Simulation summary

At the MACE-MPA-0+D3(BJ) (machine-learned potential) level, PtHfSSe3 (Pm, no. 6) shows an incompressibility of 46 GPa.